- rock-salt EuS (Fm-3m): r2SCAN+rVV10 ε′(633 nm) 2.8, imaginary part of the relative permittivity at 633 nm 2.7
- AgRh₂La₂ (Immm, #71): r²SCAN ρ × λ (worst axis) 20.8 ×10⁻¹⁶ Ω m²
- TiCsON (Pca2₁, #29): r²SCAN average volume per atom 19 A^3/atom
- barium orthoborate (C2/m, #12): r²SCAN E above hull 32 meV/atom, cohesive energy 6.23 eV per atom, volumetric mass density 5.09 g/cm3
- Cr2TiO8 (C2/c): r2SCAN+rVV10 shifted to the HSE06 gap n(0) 2.18, electronic dielectric constant 4.75, refractive index at 589 nm 2.29, zero-frequency electronic birefringence Δn(0) 0.169, birefringence at 589 nm 0.203, Abbe value 15
- C₁₆H₁₈ClN₃O (P-1, #2): r2SCAN+rVV10 conduction-band effective mass 5.40 m₀
- NiFeLaP₂ (I-4m2, #119): r²SCAN ρ × λ (worst axis) 28.4 ×10⁻¹⁶ Ω m²
- TiYSb (P4/nmm, #129): r²SCAN density of states at the Fermi level 0.62 per eV per atom